{"formula": "GaNbC₂", "sg": "No. 186", "xc": "DFT (PBEsol)", "average volume per atom [Å³/atom]": 13}
{"formula": "Sc2Ge2Te5", "sg": "P-3m1", "case": "-3% biaxial strain in the (0001) plane", "xc": "PBE+SOC", "computed VBM–CBM gap [eV]": 0.3}
{"formula": "Cs₃AuTe", "sg": "No. 194", "xc": "HSE06@PBE", "computed VBM–CBM gap [eV]": 2.7}
{"formula": "PdTaNbSe₆", "sg": "No. 8", "xc": "r2SCAN+rVV10", "minimum first-shell distance around Ta [Å]": 2.600, "distance from Ta to its farthest first-shell neighbor [Å]": 2.731}